| Compound | Symmetry | Case | Theory | Remark | Result |
|---|---|---|---|---|---|
| alpha-quartz SiO2 | P3221 | C on O's site next to interstitial H, charge 0, spin 1/2, about C1 symmetry | DD-PBE0 on HSE06 geometries | - | total spin-up minus spin-down population of the C atoms 0.80 electrons; total spin-up minus spin-down population of the H atoms 0.07 electrons; total spin-up minus spin-down population of the O atoms 0.10 electrons; total spin-up minus spin-down population of the Si atoms 0.04 electrons |
| 4H-SiC | P63mc | interstitial O next to interstitial O, 4H polytype, charge -1, spin 1/2, about C1 symmetry | HSE06 | this charge is never the stable one | total spin-up minus spin-down population of the C atoms 0.62 electrons; total spin-up minus spin-down population of the O atoms 0.28 electrons; total spin-up minus spin-down population of the Si atoms 0.10 electrons |
| β-Si₃N₄ | - | pair made of carbon replacing nitrogen and phosphorus replacing silicon, q = +1, S = 1/2, 3-fold coordinated N site with a mean Si–N distance of 1.73 Å, approximate Cs symmetry | r²SCAN on HSE06 geometries | - | total spin-up minus spin-down population of the C atoms 0.69 electrons; total spin-up minus spin-down population of the N atoms 0.26 electrons; total spin-up minus spin-down population of the P atoms 0.03 electrons; total spin-up minus spin-down population of the Si atoms 0.02 electrons |
| Si-I | - | carbon-vacancy complex, net charge -1, electron spin 1/2, roughly Cs local symmetry | r²SCAN on HSE06 geometries | - | total spin-up minus spin-down population of the C atoms 0.03 electrons; total spin-up minus spin-down population of the Si atoms 0.97 electrons |
| HfO2 | Pca21 | C on O's site, charge -1, spin 1/2, on the O site with 4 Hf at a mean 2.18 Å, about C1 symmetry | HSE06 | the electron may be partly the host's own | total spin-up minus spin-down population of the C atoms 0.67 electrons; total spin-up minus spin-down population of the Hf atoms 0.13 electrons; total spin-up minus spin-down population of the O atoms 0.20 electrons |
| cubic C | Fd3̄m, #227 | substitutional copper, q = 0, S = 3/2, approximately Td symmetry | DD-PBE0 on HSE06 geometries | - | total spin-up minus spin-down population of the C atoms 2.28 electrons; total spin-up minus spin-down population of the Cu atoms 0.71 electrons |